Calculated properties

At the r²SCAN level, La4Zn3Si [P4/mmm] shows a reflectivity at 450 nm of 57 %, a reflectivity at 550 nm of 59 %, a reflectivity at 633 nm of 59 % and a reflectivity at 650 nm of 58 %. According to r²SCAN, Mg3Ag3Au2 [Pmmm] has a reflectivity at 450 nm of 73 %, a reflectivity at 550 nm of 88 %, a reflectivity at 633 nm of 88 % and a reflectivity at 650 nm of 88 %. According to r²SCAN, Sr2Au6Ge3 [P-62m] has a reflectivity at 450 nm of 44 %, a reflectivity at 550 nm of 52 %, a reflectivity at 633 nm of 59 % and a reflectivity at 650 nm of 60 %. According to r²SCAN, Sc3IrZn2 [Cmmm] has a reflectivity at 450 nm of 44 %, a reflectivity at 550 nm of 46 %, a reflectivity at 633 nm of 52 % and a reflectivity at 650 nm of 53 %. According to r²SCAN, BaC6 [P6_3/mmc] has a reflectivity at 450 nm of 44 %, a reflectivity at 550 nm of 55 %, a reflectivity at 633 nm of 61 % and a reflectivity at 650 nm of 61 %. According to r²SCAN, Sr2Pd7ZnP3 [I-4m2] has a reflectivity at 450 nm of 47 %, a reflectivity at 550 nm of 52 %, a reflectivity at 633 nm of 48 % and a reflectivity at 650 nm of 48 %. According to r2SCAN+U, BaLaMn2O6 [P4/mmm] has a reflectivity at 450 nm of 8 %, a reflectivity at 550 nm of 14 %, a reflectivity at 633 nm of 21 % and a reflectivity at 650 nm of 22 %. At the r²SCAN level, Fe5B2 [Cmmm] shows a reflectivity at 450 nm of 52 %, a reflectivity at 550 nm of 56 %, a reflectivity at 633 nm of 57 % and a reflectivity at 650 nm of 56 %. According to r2SCAN+rVV10, La6P3SeS2 [C2/m] has a reflectivity at 450 nm of 28 %, a reflectivity at 550 nm of 22 %, a reflectivity at 633 nm of 13 % and a reflectivity at 650 nm of 11 %. According to r²SCAN, TaW5 [Cmmm] has a reflectivity at 450 nm of 52 %, a reflectivity at 550 nm of 54 %, a reflectivity at 633 nm of 57 % and a reflectivity at 650 nm of 58 %. At the r²SCAN level, Sc2IrZn [P4/mmm] shows a reflectivity at 450 nm of 42 %, a reflectivity at 550 nm of 46 %, a reflectivity at 633 nm of 53 % and a reflectivity at 650 nm of 55 %. According to r²SCAN, CePt4P2 [Pnma] has a reflectivity at 450 nm of 43 %, a reflectivity at 550 nm of 48 %, a reflectivity at 633 nm of 50 % and a reflectivity at 650 nm of 51 %. According to r²SCAN, HfV4W [F-43m] has a reflectivity at 450 nm of 62 %, a reflectivity at 550 nm of 65 %, a reflectivity at 633 nm of 63 % and a reflectivity at 650 nm of 63 %. At the r²SCAN level, In2GaSn [P4/mmm] shows a reflectivity at 450 nm of 88 %, a reflectivity at 550 nm of 89 %, a reflectivity at 633 nm of 88 % and a reflectivity at 650 nm of 87 %. According to r²SCAN, Ca2Ga3Al5 [Ibam] has a reflectivity at 450 nm of 63 %, a reflectivity at 550 nm of 60 %, a reflectivity at 633 nm of 58 % and a reflectivity at 650 nm of 57 %. At the r²SCAN level, Pd8Ag [I4/mmm] shows a reflectivity at 450 nm of 64 %, a reflectivity at 550 nm of 68 %, a reflectivity at 633 nm of 70 % and a reflectivity at 650 nm of 71 %. At the r²SCAN level, LaPtAgSn2 [P4/nmm] shows a reflectivity at 450 nm of 45 %, a reflectivity at 550 nm of 49 %, a reflectivity at 633 nm of 48 % and a reflectivity at 650 nm of 48 %. According to r²SCAN, Tm4Rh7Ge6 [Im-3m] has a reflectivity at 450 nm of 46 %, a reflectivity at 550 nm of 57 %, a reflectivity at 633 nm of 56 % and a reflectivity at 650 nm of 55 %. According to r²SCAN, LaPt2Cu [R-3m] has a reflectivity at 450 nm of 53 %, a reflectivity at 550 nm of 55 %, a reflectivity at 633 nm of 57 % and a reflectivity at 650 nm of 58 %. According to r²SCAN, ScNb2C2 [C2/c] has a reflectivity at 450 nm of 42 %, a reflectivity at 550 nm of 46 %, a reflectivity at 633 nm of 49 % and a reflectivity at 650 nm of 50 %. According to r²SCAN, Ti2RhAl [F-43m] has a reflectivity at 450 nm of 52 %, a reflectivity at 550 nm of 60 %, a reflectivity at 633 nm of 60 % and a reflectivity at 650 nm of 59 %. According to r²SCAN, Sr3Au2Zn2P4 [P-3m1] has a reflectivity at 450 nm of 42 %, a reflectivity at 550 nm of 40 %, a reflectivity at 633 nm of 36 % and a reflectivity at 650 nm of 35 %. At the r²SCAN level, Ba2PdZn2 [C2/m] shows a reflectivity at 450 nm of 46 %, a reflectivity at 550 nm of 58 %, a reflectivity at 633 nm of 64 % and a reflectivity at 650 nm of 64 %. According to r²SCAN, CaCuZn4 [Pmma] has a reflectivity at 450 nm of 66 %, a reflectivity at 550 nm of 63 %, a reflectivity at 633 nm of 67 % and a reflectivity at 650 nm of 68 %. At the r²SCAN level, Rb3Hg4F12 [Im-3] shows a reflectivity at 450 nm of 4 %, a reflectivity at 550 nm of 3 %, a reflectivity at 633 nm of 2 % and a reflectivity at 650 nm of 1 %. According to r²SCAN, Y3Ir2Si3 [Cmcm] has a reflectivity at 450 nm of 40 %, a reflectivity at 550 nm of 42 %, a reflectivity at 633 nm of 45 % and a reflectivity at 650 nm of 45 %. At the r²SCAN level, CoPt2 [P-3m1] shows a reflectivity at 450 nm of 64 %, a reflectivity at 550 nm of 71 %, a reflectivity at 633 nm of 70 % and a reflectivity at 650 nm of 70 %. According to r²SCAN, LuCo3B2 [P6/mmm] has a reflectivity at 450 nm of 45 %, a reflectivity at 550 nm of 49 %, a reflectivity at 633 nm of 57 % and a reflectivity at 650 nm of 58 %. At the r²SCAN level, Ca3IrGa3Ge2 [P-62m] shows a reflectivity at 450 nm of 50 %, a reflectivity at 550 nm of 53 %, a reflectivity at 633 nm of 49 % and a reflectivity at 650 nm of 48 %. At the r²SCAN level, Nb2CuIn [P4/mmm] shows a reflectivity at 450 nm of 55 %, a reflectivity at 550 nm of 49 %, a reflectivity at 633 nm of 51 % and a reflectivity at 650 nm of 52 %. At the r²SCAN level, WRu3 [Imm2] shows a reflectivity at 450 nm of 67 %, a reflectivity at 550 nm of 65 %, a reflectivity at 633 nm of 66 % and a reflectivity at 650 nm of 66 %. According to r²SCAN, HfTaNb4 [C2/m] has a reflectivity at 450 nm of 50 %, a reflectivity at 550 nm of 49 %, a reflectivity at 633 nm of 57 % and a reflectivity at 650 nm of 60 %.